Simulation summary

1. In2S3Si in P-1: r²SCAN+rVV10 bulk modulus B 18 GPa
2. RhCu6Au2 in P6/mmm: DFT (r2SCAN) average QTAIM charge of Rh -0.31 e, average QTAIM charge of Cu 0.19 e, average QTAIM charge of Au -0.41 e
3. CaCrMg2N4 in Pmn2_1: r²SCAN shifted to the HSE06 gap direct absorption onset at α = 1 μm⁻¹ 3.04 eV, calculated E_onset − Eg 0.17 eV, direct absorption onset at α = 10 μm⁻¹ 3.07 eV, direct contribution to the absorption coefficient at 589 nm 0.00 per μm, ideal PCE at 0.5 μm absorber thickness (direct transitions only) 3.9 %
4. AuLaMg2Pt in I4mm: DFT (r2SCAN) bandwidth of hyperbolic dispersion 0.00 eV, mean imaginary part of the interband dielectric function from 800 to 2500 nm 39
5. Bi2CaCdK2 in Ibam: r²SCAN+rVV10 average QTAIM charge of K 0.75 e, average QTAIM charge of Ca 1.33 e, average QTAIM charge of Cd 0.14 e, average QTAIM charge of Bi -1.49 e
6. MoNb2Se2Te4 in R3m: r²SCAN+rVV10 average volume per atom 25.1 Å3/atom
7. ordered ScGa0.5Al1.5 in Pmm2: DFT (r2SCAN) (remark: metallic, and in good metals electrons carry most of the heat) PBEsol Wiedemann-Franz electronic thermal conductivity κel at 300 K 43 W m⁻¹ K⁻¹, B/G 1.25, longitudinal sound velocity 7.11 km s⁻¹, transverse sound velocity 4.42 km s⁻¹, Debye sound velocity vD 4.87 km s⁻¹, Debye temperature 554 K, minimum lattice thermal conductivity 1.3 W m⁻¹ K⁻¹
8. La12Ni6O25 in C222: r²SCAN+U calculated band gap Eg 0.00 eV
9. AgPt2Sc2 in P4/mbm: DFT (r2SCAN) absorption cross section per unit volume of a small sphere in water from 400 to 700 nm 21 μm²/μm³, absorption cross section per unit volume of a small sphere in water from 700 to 1350 nm 5.6 μm²/μm³
10. CaGe2MnRu in I-4m2: DFT (r2SCAN) average volume per atom 17.9 Å3/atom
11. AlBr6KV in P-31c: r²SCAN+U+rVV10 shifted to the HSE06 gap refractive index for 589 nm light polarised normal to the c axis 1.88, refractive index along the c axis at 589 nm 1.83
12. AuMo5Ta6 in Immm: DFT (r2SCAN) density of states at the Fermi energy 0.49 per eV per atom
13. Ac2HgO2 in I4/mmm: r²SCAN+rVV10 λ at the reflectance dip 600 nm, dip reflectance 10 %
14. NiPdRuTa in Pmmm: DFT (r2SCAN) Pd-site Vzz 5.72 ×10²¹ V/m², quadrupole asymmetry parameter for palladium 0.18, unsigned quadrupole coupling constant (QCC) of Pd 91.4 MHz, highest pure quadrupole resonance frequency of palladium 27.2 MHz
15. Sr2MgPd2Al in Ibam: DFT (r2SCAN) bandwidth of hyperbolic dispersion 0.00 eV, mean imaginary part of the interband dielectric function from 800 to 2500 nm 33
16. B6CdH12N4O10 in Fdd2: r²SCAN+rVV10 2p-projected electron count per N site in the occupied bands 4.3, occupied N 2p band centre relative to the VBM -5.32 eV, 1s-projected electron count per H site in the occupied bands 0.5, occupied H 1s band centre relative to the VBM -6.40 eV